{"formula": "dried a-SiO2 with strained, exposed Si atoms and 1.4 free OH groups per nm²", "case": "O atom (bonded to C and Si; one of 3 alike) of intact adsorbed Si(OEt)4, adsorbed at a surface density of 0.69 × 10¹⁴ per cm²", "xc": "HSE06 ΔSCF on r2SCAN+rVV10 geometries", "remark": "its lab check passed, but had no case like this; one small patch, and a learned potential made the glass; the surface is metastable, as it has a lower form; at best metastable, as a reacted form is lower", "BE(O 1s) relative to E_vac of the surface prior to adsorption (single-line experimental calibration) [eV]": 538.71, "oxygen 1s core-electron binding energy shift (ΔCEBE) from the same level in the substrate [eV]": 0.55}
{"formula": "hydroxylated α-Al2O3(1-102), with 4.1 terminal OH and 4.1 bridging OH per nm²", "case": "surface O atom (bonded to H and Al, and to Si of the adsorbate; donating an H bond to Cl; 0.2 Å above the adsorbate-free surface's top heavy atom) beside reacted SiH2Cl2 (split into ClH2Si (on O) and Cl (on Al)), coverage 0.82 per nm²", "xc": "r2SCAN ΔSCF on r2SCAN+rVV10 geometries", "remark": "its lab check passed, but had no case like this; other products may be lower", "BE(O 1s) relative to E_vac of the surface prior to adsorption (single-line experimental calibration) [eV]": 538.57, "oxygen 1s core-electron binding energy shift (ΔCEBE) from the same level in the substrate [eV]": 2.75, "initial-state component of the O 1s binding energy shift with respect to the substrate line [eV]": 2.35, "core-hole screening contribution to the O 1s BE shift relative to the substrate signal [eV]": 0.40}
{"formula": "hydroxylated monoclinic HfO2 (001) facet with 7.6 μ-OH groups per nm²", "case": "surface O atom (bonded to 2 Hf, and to Ti of the adsorbate; 0.8 Å below the adsorbate-free surface's top heavy atom; one of 2 alike) beside the adsorbed product of the step O-H* + Ti(OiPr)4 → O-Ti(OiPr)3* + iPrOH, adsorbed at a surface density of 0.95 × 10¹⁴ per cm²", "xc": "PBEsol ΔSCF on r2SCAN+rVV10 geometries", "remark": "its lab check passed, but had no case like this; the product may have lower forms", "BE(O 1s) relative to E_vac of the surface prior to adsorption (single-line experimental calibration) [eV]": 534.91, "oxygen 1s core-electron binding energy shift (ΔCEBE) from the same level in the substrate [eV]": -0.49}
{"formula": "hydroxylated monoclinic ZrO2 (-111) facet with 4.5 μ-OH groups per nm²", "case": "surface O atom (bonded to 3 Zr, and to Hf of the adsorbate; 1.0 Å below the adsorbate-free surface's top heavy atom) beside the adsorbed product of the step O-Hf(NEtMe)3* + H2O → O-Hf(NEtMe)2(OH)* + HNEtMe (earlier: Hf(NEtMe)4 binds at O-H and loses NEtMe as HNEtMe), adsorbed at a surface density of 0.75 × 10¹⁴ per cm²", "xc": "r2SCAN ΔSCF on r2SCAN+rVV10 geometries", "remark": "its lab check passed, but had no case like this; the product may have lower forms", "BE(O 1s) relative to E_vac of the surface prior to adsorption (single-line experimental calibration) [eV]": 534.61, "oxygen 1s core-electron binding energy shift (ΔCEBE) from the same level in the substrate [eV]": -0.06, "initial-state component of the O 1s binding energy shift with respect to the substrate line [eV]": -0.07, "core-hole screening contribution to the O 1s BE shift relative to the substrate signal [eV]": 0.01}